Crystal	System	Method	Remark	Transition-state energy relative to the gas-phase reactant [eV]
Al(CH3)3* → Al(CH3)2* + CH3* on acac-precovered, Al-terminated θ-CuAl2(001) (1.6 acac/nm²)	1.83 nm² cell, acac: acetylacetonate	rev-vdW-DF2	this method missed its lab check on clean surfaces' barriers	-0.70
elementary step C2H6* → 2CH3* on the Mo(111) surface	-	RPBE//rev-vdW-DF2	-	2.24
Al–ligand bond scission on Al-terminated Al3Ti(110) (Al(CH3CH(CH3)O)(CH3)2* → Al(CH3)2* + CH3CH(CH3)O*)	-	RPBE//rev-vdW-DF2	only an estimate, as no saddle converged; a reactant or product has no intact minimum	-0.15
N₂H₄(ads) → NH₂NH(ads) + H(ads) on Ir(111) at a F precoverage of 7.8 nm⁻²	1.03 nm² cell	RPBE//rev-vdW-DF2	the barrier may be too high, as the path starts above the reactants' lowest state; any barrier to entering the layer is left out	-0.94
fragmentation of surface-bound SiCl3N(C(CH3)(NCH(CH3)2))(CH(CH3)2) into the adsorbates N,N'-diisopropylacetamidinate and SiCl3 on the cobalt/silicon-terminated (100) face of CoSi	iPr-amd: N,N'-diisopropylacetamidinate	optB88-vdW//rev-vdW-DF2	the same calculation in rev-vdW-DF2 missed its lab check; only an estimate, as no saddle converged; further bonds break past the saddle	-0.20
C2H6* dissociation to C2H5* + H* at the (111) surface of rhodium	-	RPBE//rev-vdW-DF2	-	1.07
the reaction CH4* → CH3* + H* on Mo/N-terminated β-Mo2N(001)	-	RPBE//rev-vdW-DF2	-	1.09
N2H4* decomposition to NH2NH* + H* over Ru(0001) in the presence of coadsorbed ethylcyclopentadienyl (EtCp) at 1.9 nm⁻²	1.59 nm² cell	optB88-vdW//rev-vdW-DF2	the same calculation in rev-vdW-DF2 missed its lab check on clean surfaces' barriers; any barrier to entering the layer is left out	-0.25
the reaction Zn(C2H5)(hfac)* → Zn(C2H5)* + hfac* on Cu(111)	hfac: hexafluoroacetylacetonate	RPBE//rev-vdW-DF2	-	0.66
reaction Mo(N(CH3)2)4* → Mo(CH3NCH2)(N(CH3)2)3* + H* on Si-terminated tetragonal MoSi2(112) precovered with 15.7 Si per nm²	1.65 nm² cell	RPBE//rev-vdW-DF2	the barrier may be too high, as the path starts above the reactants' lowest state; the layer rearranges into a lower form than its reference; the search may have missed a lower arrangement of the layer; the layer is metastable	0.90
dissociation of SiI3OC(CH3)(CHC(CH3)(O))* into acac* and SiI3* on Si-terminated CoSi2(111)	acac: acetylacetonate	rev-vdW-DF2	this method missed its lab check; only an estimate, as no saddle converged	-0.80
reaction Ni(acac)2* → Ni(acac)* + acac* on Al/Ni-terminated NiAl(110) precovered with 2.4 CH3 per nm²	1.64 nm² cell, acac: acetylacetonate	rev-vdW-DF2	this method missed its lab check on clean surfaces' barriers; any barrier to entering the layer is left out; only an estimate, as no saddle converged	-1.28